First-principles data

r²SCAN+rVV10 run on clean Ge(001)-2×1, reaction Sn (adatom) + Ge (top layer) → Sn (top layer) + Ge (adatom) (incorporation of an adatom), 2.56 nm² cell finished: average Sn adatom–substrate bond length = 2.76 angstrom, d_avg(Sn–host) for the bonds of top-layer Sn = 2.73 angstrom